{"compound": "hcp Pt", "space_group": "P63/mmc", "method": "WC+SOC", "remark": "doubtful", "density of states within about 0.2 eV of the Fermi energy [states/eV per atom]": 1.534}
{"compound": "NbO", "space_group": "Pm3̄m", "system": "external pressure of 7.5 GPa", "method": "BEEF-vdW", "density of states within about 0.2 eV of the Fermi energy [states/eV per atom]": 0.381}
{"compound": "CaLi2", "space_group": "Fd-3m", "method": "LDA", "density of states within about 0.2 eV of the Fermi energy [states/eV per atom]": 0.854}
{"compound": "TiNiPd₂", "space_group": "P4/mmm", "system": "external pressure of 3 GPa", "method": "r2SCAN+rVV10", "density of states within about 0.2 eV of the Fermi energy [states/eV per atom]": 0.411, "average band velocity magnitude at EF [10⁵ m/s]": 2.385}
{"compound": "TaTiMo₂", "space_group": "Cmmm", "method": "optB88-vdW", "density of states within about 0.2 eV of the Fermi energy [states/eV per atom]": 1.103, "average band velocity magnitude at EF [10⁵ m/s]": 4.131}
{"compound": "LaCaAuAg", "space_group": "F4̄3m", "system": "using the SrCaAuAg cell parameters", "method": "MS0", "density of states within about 0.2 eV of the Fermi energy [states/eV per atom]": 0.731, "average band velocity magnitude at EF [10⁵ m/s]": 4.828}
{"compound": "BaAu₂Sn₂", "space_group": "P2₁/m", "method": "TM", "remark": "doubtful", "density of states within about 0.2 eV of the Fermi energy [states/eV per atom]": 0.488}
{"compound": "Li₂RhIn", "space_group": "F4̄3m", "system": "using the Li₂AgIn cell parameters", "method": "HSE06", "density of states within about 0.2 eV of the Fermi energy [states/eV per atom]": 0.342, "average band velocity magnitude at EF [10⁵ m/s]": 8.103}
{"compound": "NbRu2Al", "space_group": "Fm-3m", "method": "AM05", "density of states within about 0.2 eV of the Fermi energy [states/eV per atom]": 0.085}
{"compound": "Pd₂Cd₅Cu", "space_group": "Cmmm", "method": "AM05", "density of states within about 0.2 eV of the Fermi energy [states/eV per atom]": 0.317}
{"compound": "CaIrSn", "space_group": "P4/nmm", "system": "external pressure of 3 GPa", "method": "r2SCAN+SOC", "density of states within about 0.2 eV of the Fermi energy [states/eV per atom]": 0.465}
{"compound": "AuSn2Sb", "space_group": "R-3m", "method": "LAK", "density of states within about 0.2 eV of the Fermi energy [states/eV per atom]": 0.395, "average band velocity magnitude at EF [10⁵ m/s]": 10.09}
{"compound": "Zn₅Cu₄", "space_group": "I4/mmm", "system": "external pressure of 4 GPa", "method": "r2SCAN", "density of states within about 0.2 eV of the Fermi energy [states/eV per atom]": 0.200}
{"compound": "Ir₃Li", "space_group": "P4/mmm", "system": "using the Ir₃Zn cell parameters", "method": "LDA", "remark": "doubtful", "density of states within about 0.2 eV of the Fermi energy [states/eV per atom]": 0.698}
{"compound": "Ga₂AlBSb₄", "space_group": "P3m1", "system": "biaxial ε∥ = +2%, (0001) plane", "method": "r2SCAN", "density of states within about 0.2 eV of the Fermi energy [states/eV per atom]": 0.040, "energy relative to the unstrained structure [meV per atom]": 8.569, "average in-plane stress (tensile positive) [GPa]": 2.528}
{"compound": "K2MoBr6", "space_group": "R-3", "method": "LDA", "density of states within about 0.2 eV of the Fermi energy [states/eV per atom]": 0.559, "degree of spin polarisation around EF [%]": 99.97, "largest local magnetic moment (spin contribution) [μ_B]": 1.586}